Crystal  System  Theory  Remark  Isotropic ⁶⁹Ga hyperfine coupling [MHz]  Principal ⁶⁹Ga hyperfine value (smallest in size) [MHz]  Principal ⁶⁹Ga hyperfine value (middle in size) [MHz]  Principal ⁶⁹Ga hyperfine value (largest in size) [MHz]
amorphous ternary oxide containing indium and gallium in a mole ratio of 1 to 2  Ga atom (neighbours O at 1.87, 1.94, 1.99, 2.02 and 2.07 Å; nearest metal Ga at 2.86 Å; 1.95 Å from the defect) at an O vacancy with one H 2.5 Å away (charge 0; as H on metal; the missing O was bonded to 1 In and 3 Ga; the metals nearest to the vacant site are Ga at 1.8 Å, Ga at 2.0 Å, Ga at 2.3 Å, In at 2.6 Å and Ga at 3.2 Å)  HSE06 on r2SCAN geometries  not checked against measurements; a learned potential made the glass; this method's Ga and In couplings were 30 to 70% too small in two measured radicals; the isotropic part lacks core polarization; this form is never the stable one in HSE06  207  192  192  237
In-Ga-Zn oxide (amorphous, 1:4:1 metal atomic ratio)  Ga atom (neighbours O at 1.82, 1.86 and 1.95 Å; nearest metal Zn at 2.62 Å; 3.17 Å from the defect) with the most spin in its sphere at an O vacancy holding one H (charge 0; as H on metal; the missing O was bonded to 1 In, 1 Ga and 1 Zn; nearest metals Zn at 2.3 Å, Ga at 2.4 Å, In at 2.6 Å, Ga at 2.9 Å and Zn at 3.1 Å)  HSE06 on r2SCAN geometries  not checked against measurements; a learned potential made the glass; this method's Ga and In couplings were 30 to 70% too small in two measured radicals; the isotropic part lacks core polarization; this form is never the stable one in HSE06  2408  2338  2345  2541
amorphous ternary oxide containing indium and gallium in a mole ratio of 2 to 1  Ga atom (neighbours O at 1.83, 1.84 and 1.88 Å; H at 1.60 Å; nearest metal Ga at 3.10 Å; 1.6 Å from the defect) at an O vacancy holding one H (charge 0; as H on metal; the missing O was bonded to 2 In and 2 Ga; nearest metals Ga at 1.9 Å, Ga at 2.1 Å, In at 2.2 Å, In at 2.6 Å and Ga at 3.4 Å)  LAK on r2SCAN geometries  not checked against measurements; a learned potential made the glass; the structure isn't a minimum in HSE06; it may ionize in a larger cell; the isotropic part lacks core polarization; this form is never the stable one in HSE06  358  342  342  388
amorphous InGaZnO4 (a-InGaZnO4)  Ga atom (neighbours O at 1.87, 1.88 and 1.90 Å; H at 1.73 Å; nearest metal Ga at 2.91 Å; 1.66 Å from the defect) at an O vacancy holding one H (charge 0; as H on metal; the missing O was bonded to 2 Ga and 1 Zn; nearest metals Ga at 1.7 Å, Ga at 1.8 Å, Zn at 2.0 Å, Zn at 3.8 Å and In at 3.8 Å)  DFT (r2SCAN)  not checked against measurements; a learned potential made the glass; it may ionize in a larger cell; this method's Ga and In couplings were 30 to 70% too small in two measured radicals; the isotropic part lacks core polarization; this form is never the stable one in HSE06  115  91.0  94.0  159
amorphous ternary oxide containing gallium and zinc in a mole ratio of 2 to 1  Ga atom (neighbours O at 1.77, 1.80 and 1.83 Å; nearest metal Ga at 3.09 Å; 1.73 Å from the defect) at an O vacancy (charge +1; the missing O was bonded to 2 Ga and 1 Zn; nearest metals Ga at 1.7 Å, Ga at 1.7 Å, Zn at 2.1 Å, Zn at 3.6 Å and Zn at 3.8 Å)  LAK on r2SCAN geometries  not checked against measurements; a learned potential made the glass; the isotropic part lacks core polarization; this form is never the stable one in HSE06  308  269  273  382